Calculated properties

r2SCAN+rVV10 run on amorphous SiOₓ with x = 1.75 (modelled as Si40O70), reaction Si-O + HCl → Si-Cl + H-O of one molecule with one Si-O bond, at one 1.63 Å bond picked as typical, with the attacked Si bonded to 4 O, and the leaving O to 2 Si at an angle of 137° to the bond (remark: this method missed its lab check on reaction energies; the glass is a bond-switching model) finished: free energy of reaction (each gas at 1 bar, 25 °C) = 1.47 eV, free energy of reaction (each gas at 1 bar, 400 °C) = 2.04 eV, free energy of reaction (each gas at 1 bar, 900 °C) = 2.78 eV
r2SCAN+rVV10 run on ZrSiO4 in the amorphous state, reaction Si-O + H2 → Si-H + H-O of one molecule with one Si-O bond, at one typical 1.67 Å bond of the attacked SiO4 unit, leaving O shared by 1 Si and 2 Zr, its other bonds at 126° and 129° to this one (remark: this method missed its lab check on reaction energies; a learned potential made the glass; the search is unsure in glasses with a metal) finished: free energy of reaction (each gas at 1 bar, 25 °C) = 2.56 eV, free energy of reaction (each gas at 1 bar, 400 °C) = 3.06 eV, free energy of reaction (each gas at 1 bar, 900 °C) = 3.74 eV
r2SCAN+rVV10 run on hydrogenated amorphous silicon carbide (a-SiC:H, 42 at.% H, Si40C44H60 cell), reaction Si-Si + CH3OH → Si-OCH3 + H-Si of one molecule with one Si-Si bond, scission of a representative 2.47 Å Si–Si bond, attacked end attached to 3 C and 1 Si, leaving end to 3 C and 1 Si at 94°, 119° and 126° relative to the scissile bond (remark: this method missed its lab check on reaction energies; the glass is a bond-switching model) finished: free energy of reaction (each gas at 1 bar, 25 °C) = 1.37 eV, free energy of reaction (each gas at 1 bar, 400 °C) = 2.16 eV, free energy of reaction (each gas at 1 bar, 900 °C) = 3.17 eV
r2SCAN+rVV10 run on CH2-bridged OSG (SiCOH) with CH2 at 25% of the bridging sites (modeled as Si32C16O48H32), reaction Si-O + H2S → Si-SH + H-O of one molecule with one Si-O bond, attack at the Si of one SiO4 unit, 1.63 Å bond taken as typical, leaving O shared by 2 Si with a bridging angle of 144° (remark: this method missed its lab check on reaction energies; the glass is a bond-switching model) finished: free energy of reaction (each gas at 1 bar, 25 °C) = 2.56 eV, free energy of reaction (each gas at 1 bar, 400 °C) = 3.16 eV, free energy of reaction (each gas at 1 bar, 900 °C) = 3.89 eV